Calculated properties

Sr2RuSnO6 in No. 123 was studied in rVV10, where its magnetic moment per atom equals 0.20 μB/atom.

plumbous bromide in No. 136 (under biaxial strain of +0.5% in the (001) plane) was studied in PBEsol, where its a-axis length equals 7.085 angstrom, its c lattice constant equals 4.486 angstrom, its calculated density equals 5.412 g/cm³, its mean nearest-neighbour (NN) spacing equals 3.007 angstrom, its d_min(Br–first shell) equals 3.007 angstrom and its d_max from Br to its first coordination shell equals 3.007 angstrom. Measurements on unstrained PbBr2 (Pnma) find a density of 6.66 g/cm³ (298 K).

An atomically thin sheet of ordered W0.5Mo0.5Se2 (biaxial in-plane strain ε = +2%) was studied in PBE, where its energy relative to the unstrained structure equals 10.04 meV per atom and its average in-plane stress (tensile positive) equals 2.553 N/m.

Within MACE-MPA-0 (machine-learned potential), B2 nickel monoaluminide in No. 221 (+2.4% uniaxial deformation along [001]) is found to have a lowest zone-centre optic mode frequency (negative when imaginary) of 270.6 cm⁻¹.

Within rSCAN, an atomically thin sheet of GST-124 (biaxial in-plane strain ε = -1%) (remark: doubtful) is found to have a valence band maximum below the vacuum level of 4.64 eV.

Ca2Sm2Ni4Si3 in No. 63 was studied in PBE, where its volume equals 18.8 A^3/atom.

Within PBE, ordered Sn0.5Ge0.5S0.5Te0.5 in No. 8 (-3% uniaxial deformation along [010]) is found to have an energy relative to the unstrained structure of 4.063 meV per atom and a uniaxial stress (tension positive) of -1.533 GPa.

Within PET-OMat-S (machine-learned potential), Hf2CoNiSi2 in No. 160 (+0.5% uniaxial deformation along [0001]) is found to have a volume of 16.1 A^3/atom.

Within PBE, Pd5IrGeSi2 in Amm2 is found to have an average DOS within approximately ±0.2 eV of the Fermi level of 0.378 states/eV per atom.

Y6AuCd in No. 200 (at 6 GPa) was studied in MACE-MPA-0 (machine-learned potential), where its volume equals 25.5 A^3/atom.

Within LDA, an atomically thin sheet of MoPtSe2Te2 (in the ZrPtSe2Te2 lattice) is found to have a magnetic moment per atom of 0.07 μB/atom.

ordered W0.5Mo0.5O3 in No. 139 (under biaxial strain of -1.5% in the (100) plane) was studied in PBEsol, where its c lattice constant equals 14.99 angstrom, its calculated density equals 5.794 g/cm³, its mean nearest-neighbour (NN) spacing equals 1.875 angstrom, its d_min(W–first shell) equals 1.861 angstrom, its d_max from W to its first coordination shell equals 1.906 angstrom and its strain component in the direction normal to (100) equals 1.209 %.

Within PET-OMat-S (machine-learned potential), Hf5ZrN6 in No. 10 (under biaxial strain of +1% in the (001) plane) is found to have a volume of 11.9 A^3/atom.

CoPdTe4 in No. 10 was studied in LDA, where its lowest zone-centre optic mode frequency (negative when imaginary) equals 88.57 cm⁻¹.

Within LAK, h-scandium(III) nitride (hexagonal wurtzite as starting point) is found to have a computed Eg^dir of 1.806 eV. In the lab, ScN (rock-salt, Fm-3m) shows a smallest direct gap of 2.1 eV.

LaYSc2O6 in No. 164 (under biaxial strain of -1.5% in the (0001) plane) was studied in PBE0, where its computed band-gap energy equals 5.65 eV.

Within PBEsol, Pb2ZnN2 in No. 139 is found to have an enthalpy of formation of 0.50 eV atom⁻¹.

Within SevenNet-l3i5 (machine-learned potential), Zn6SSe5 in No. 146 is found to have a lowest zone-centre optic mode frequency (negative when imaginary) of 54.04 cm⁻¹.

Within GFN1-xTB (tight binding), ZrPt2Se6 in No. 164 (-1% uniaxial deformation along [1-100]) (remark: doubtful: it relaxed to a cell whose proportions differ from the given one's by over 8%) is found to have a volume of 20.2 A^3/atom.

Within MACE-MPA-0 (machine-learned potential), RbBiO2 in No. 166 is found to have a volume of 19.3 A^3/atom.

Within SevenNet-0 (machine-learned potential), AuSbZr2O6 in P4/mmm is found to have a volume of 13.9 A^3/atom.

copper tantalum selenide in No. 215 was studied in PET-OMAD-S (machine-learned potential), where its volume equals 21.9 A^3/atom.

BaSrMgTeO6 in No. 216 was studied in LAK, where its computed band-gap energy equals 2.89 eV.

ordered Sn0.5Ge0.5HfO4 in No. 35 (at 2 GPa) was studied in PBE, where its a-axis length equals 6.708 angstrom, its b-axis length equals 6.718 angstrom, its c lattice constant equals 6.329 angstrom, its calculated density equals 7.876 g/cm³, its mean nearest-neighbour (NN) spacing equals 1.996 angstrom and its d_min(Ge–first shell) equals 1.940 angstrom.